Compound  Space group  Case  Method  Mean E_surf [J m⁻²]  Average tensile surface stress (τ_11 + τ_22)/2 [N/m]
magnesium cobalt phosphide MgCo6P4  P-6m2  (10-10)-oriented surface, terminated by a half layer of Mg, with 2 Co beneath and, on the other side, terminated by a half layer of Mg, with Co beneath  r2SCAN meta-GGA  2.04  1.6
ytterbium arsenide Yb4As3  I-43d  (110)-oriented surface, terminated by a half layer of As, with YbAs beneath  r²SCAN+rVV10  1.36  0.0
hafnium manganese silicide HfMnSi  Pnma  (100)-oriented surface, Hf-terminated, with Hf beneath and, on the other side, Mn-terminated, with Si beneath  r2SCAN meta-GGA  2.55  1.4
LuRh2 Laves phase(111) slab  -  Lu-terminated, with Rh beneath and, on the other side, terminated by 3 Rh, with Lu beneath  r2SCAN meta-GGA  2.18  1.8